First-principles data

With DD-RSH-CAM, we obtain for K4BaTeBr4 [#87] a theoretical E_g (DD-RSH-CAM) of 4.56 eV.
With DD-RSH-CAM, we obtain for La2O2(CN2) [#164] a theoretical E_g (DD-RSH-CAM) of 6.09 eV.